Simulation summary

Crystal  Symmetry  Functional  Result
Rb<sub>2</sub>Li<sub>3</sub>AlSe<sub>4</sub>  No. 21  HSEsol  volume 24.3 Å³ per atom
Ca<sub>3</sub>Ho<sub>4</sub>O<sub>9</sub>  No. 12  r2SCAN meta-GGA  mass density 6.89 g/cm^3; energy above the lowest-energy combination of other phases 59 meV/atom